Computed values

Q: What does HSE06 on r2SCAN geometries give for a Ga atom (bonded to 4 O; 3.09 Å from the defect) at an O vacancy (charge +2; the missing O was bonded to 3 In and 1 Zn; nearest metals In at 2.2 Å, Zn at 2.3 Å, In at 2.4 Å, In at 2.6 Å and Ga at 3.1 Å) in amorphous InGaZnO4 (remark: such values missed their lab check; a learned potential made the glass)?
A: The ⁷¹Ga quadrupolar coupling constant C_Q is -19.5 MHz.

Q: What does ωB97M-V//r2SCAN+rVV10 give for the reaction [C2H2N3]* + Ru(EtCp)2 → EtCp* + [C2H2N3]Ru(EtCp) (Ru(EtCp)2 = bis(ethylcyclopentadienyl)ruthenium) at a full inhibitor layer of 1,2,4-triazole (bound by triazole + OH* → C2H2N3* + H2O; 3.4 per nm²), less one molecule per cell, on amorphous SiO2 with 4.1 OH per nm² (1.45 nm² cell) (remark: not checked against measurements; one patch of a glass that a learned potential made; the by-product is still bonded; the slab has a lower form)?
A: The energy change on going from the separated reactants to an intermediate that retains the by-product is 1.39 eV.